With DFT-PBEsol, we obtain for the (010) surface of Hf2ZrIn3 (Cmmm) (6.6 Å film) a work function φ of 4.00 eV.

Calculations on Au₃Ni₃Te₈ (R3̄m, rhombohedral) with DFT-PBEsol yield a N(E) within ~0.4 eV of EF of 0.616 states/eV per atom.

With DFT-HSE06, we obtain for GaFeGe (010) (Fddd, orthorhombic) (slab thickness = 8.5 Å) a net spin moment of 0.84 μB/atom.

Calculations on Ge₅Si₇ (Pmm2, orthorhombic) with TASK yield a theoretical largest gap near EF of 0.933 eV and a theoretical HOMO-LUMO gap of 0.933 eV.

Calculations on a cadmium dopant on a gallium site (Cd_Ga) in GaBAs₂ (P3m1, trigonal) (substituted fraction x = 1/9) with r²SCAN+D4 (remark: doubtful: it includes the strain energy of another functional's geometry) yield an energy of substitution of 1.23 eV.

With DFT-HSE06, we obtain for a neutral Zr vacancy in Zr2TiC3 (I4/mmm) (30-atom cell, from the pure elements) (remark: doubtful: it includes the strain energy of another functional's geometry) a formation energy E_f of 10.36 eV.

With DFT-PBEsol, we obtain for Ni₃Pd₃Co (Imm2, orthorhombic) (remark: without LO-TO splitting) a highest optical phonon frequency at Γ of 259 cm^-1.

With DFT-r2SCAN, we obtain for the (100) surface of LaSc2Ga2 (I4/mmm) (6.6 Å film) a surface energy γ of 1.34 J/m^2.

Calculations on TaCu2Co3Al3 (Amm2) with DFT-PBEsol (remark: doubtful: the cell and its end members may not have kept one structure) yield a formation energy referenced to the P6̄2m phases of CuCoAl and TaCoAl of 13.10 meV per atom.

With DFT-HSE06, we obtain for a tungsten dopant on a tantalum site (W_Ta) (next to 2 Ag, 7 Al, 3 Cu and 4 Ta) in Al₂CuAgTa₂ (Pm, monoclinic) (substituted fraction x = 1/12) (remark: doubtful: it includes the strain energy of another functional's geometry) an energy of substitution of 0.74 eV.

With DFT-HSE06, we obtain for GaInK₂Te₄ (I4̄, tetragonal) a V/N of 39.2 Å^3/atom.

Calculations on SnIrSc (101̄0) (P6̄2m, hexagonal) (slab thickness = 6.5 Å) with r²SCAN+D3(BJ) yield a surface energy γ of 1.96 J/m^2.